First-principles data

We ran HSE06 on a neutral Zr antisite on the Co site in Zr2Co6B (space group No. 225) (36-atom cell, chemical potentials of the pure elements) (remark: doubtful: it includes the strain energy of another functional's geometry) and found that its defect formation energy is 1.70 eV.

We ran PBEsol on a neutral P antisite on the Sb site (site 1 of 3) in In3Ga3PSb5 (space group No. 25) (24-atom cell, chemical potentials of the pure elements) and found that its defect formation energy is -0.23 eV.

We ran r2SCAN on a neutral At vacancy in GeBrAt (space group P3m1) (27-atom cell, from the pure elements) (remark: doubtful: it includes the strain energy of another functional's geometry) and found that its defect formation energy is 2.40 eV.

When a neutral Sb vacancy (4-fold site) in BaPt2Sb2 (space group No. 12) (40-atom cell, chemical potentials of the pure elements) is calculated with r2SCAN+SOC (remark: doubtful: it includes the strain energy of another functional's geometry), the defect formation energy is 1.31 eV.

We ran r2SCAN+rVV10 on a neutral Co antisite on the Pt site (next to 4 Co and 8 Pt) in MnCoPt6 (space group No. 123) (32-atom cell, chemical potentials of the pure elements) (remark: not the ground state; doubtful: it includes the strain energy of another functional's geometry) and found that its defect formation energy is 0.06 eV.

We ran HSE06 on a neutral Bi antisite on the Te site (next to 1 Bi and 5 In) in In3BiTe4 (space group No. 139) (32-atom cell, chemical potentials of the pure elements) (remark: doubtful: it includes the strain energy of another functional's geometry) and found that its defect formation energy is 0.60 eV.

We ran r2SCAN+D3(BJ)+SOC on a neutral Nb-on-W antisite (site 2 of 3) in NbW7 (space group R-3m) (32-atom cell, Nb-rich) (remark: doubtful: it includes the strain energy of another functional's geometry) and found that its defect formation energy is -0.25 eV.

When a neutral Ni antisite on the Al site (site 4 of 6) in Ti4NiAgAl6 (space group No. 44) (24-atom cell, chemical potentials of the pure elements) is calculated with PBEsol, the defect formation energy is 0.28 eV.